Calculated properties

When Mg on Ti's site in anatase TiO2 (space group I41/amd) (net spin 1 μB at charge -1 and 0 μB at charge -2) is calculated with r2SCAN + one-dimensional multiphonon theory with HSE06 coupling (remark: one charge is never the lowest (negative U); other routes probably dominate; such values missed their lab check badly, and real capture can be far faster), the σn(T = 300 K) for direct multiphonon capture of an electron at a defect of charge -1 is 3.1e-21 cm².
When a carbon dopant on an aluminum site complexed with a missing oxygen atom (C_Al–V_O) in alpha-Al2O3 (space group R-3c) (μ_tot(q = +2) = 1 μB, μ_tot(q = +1) = 0 μB) is calculated with HSE06 + one-dimensional multiphonon theory (remark: one charge is never the lowest (negative U); a lower electronic state was found; one vibration describes it poorly; such values missed their lab check badly, and real capture can be far faster), the hole capture cross-section σp at 300 K via direct multiphonon emission, defect charge q = +1 before capture is 8.9e-19 cm², the hole capture cross-section σp at 150 K via direct multiphonon emission, defect charge q = +1 before capture is 1.2e-19 cm², the hole capture cross-section σp at 450 K via direct multiphonon emission, defect charge q = +1 before capture is 2.2e-18 cm², the direct multiphonon hole capture coefficient at 300 K for the defect in charge state +1 is 7.1e-12 cm³/s and the apparent activation energy Eσ for hole capture at charge +1, from the cross-section near 300 K is 0.06 eV.
When a nitrogen dopant on a carbon site complexed with an oxygen dopant on a carbon site (N_C–O_C) in 4H-SiC (hexagonal and quasi-cubic C sites, net spin 1 μB at charge 0 and 0 μB at charge -1, metastable configuration at charge -1) is calculated with r2SCAN + one-dimensional multiphonon theory with HSE06 coupling (remark: one charge is never the lowest (negative U); one charge would lose its carrier to a band; such values missed their lab check badly, and real capture can be far faster), the σn(T = 300 K) for direct multiphonon capture of an electron at a defect of charge 0 is 7.7e-18 cm².
When a scandium dopant on a magnesium site (Sc_Mg) in rocksalt MgO (μ_tot(q = +1) = 0 μB, μ_tot(q = 0) = 1 μB) is calculated with r2SCAN + one-dimensional multiphonon theory with HSE06 coupling (remark: from an extrapolated curve; other routes probably dominate; such values missed their lab check badly, and real capture can be far faster), the σn(T = 300 K) for direct multiphonon capture of an electron at a defect of charge +1 is 2.3e-19 cm².